Computed values

PBEsol+DMFT gives tetragonal MoRhNiAg (P4mm) a theoretical band gap of 0.0 eV.

HSE06 gives orthorhombic Co6GaAl5 (Cmmm) (+1% biaxial strain in the (001) plane) a theoretical band gap of 0.0 eV.

HSE06 gives orthorhombic HfTi2N (Cmmm) a theoretical band gap of 0.0 eV.

Experiment gives GeTe2 (phase not stated) an optical gap of 0.82 eV (film, annealed at 100 °C, partly crystallised, Tauc plot). LDA+SOC gives tetragonal germanium ditelluride (GeTe2) (I4/mcm) a theoretical band gap of 0.0 eV.

HSE06 predicts that YRu2Hg3 (P6/mmm) (on the lattice of YRu2Zn3) has a theoretical band gap of 0.0 eV.

rVV10 gives orthorhombic Ni2Te (Cmcm) (on the lattice of Ni2Se) a theoretical band gap of 0.0 eV.

LDA predicts that Li2GeCl4 (I4/mmm) has a theoretical band gap of 1.3 eV.

HSE06 predicts that La2CuIrAs2O2 (P-4m2) (-4.5% biaxial strain in the (001) plane, other dimensions held) has a theoretical band gap of 0.0 eV.